[r²SCAN] Mg2GeS2Cl2 (No. 11): formation energy = -1.45 eV/atom
[HSE] TlSbO3 (No. 163): calculated least direct gap = 3.27 eV
[r²SCAN] KScSn2O6 (potassium scandium tin oxide) (No. 12): density = 4.67 g/cm³, energy above competing phases = 25 meV/atom, cohesive energy = 5.20 eV/atom
[r²SCAN] Sr3Hg2 (P4/mbm): width of the clear window above the lowest plasmon = 0.00 eV, width of the hyperbolic range of photon energy = 0.00 eV, chroma C* = 6, lightness L* = 87, redness a* = 2, yellowness b* = -5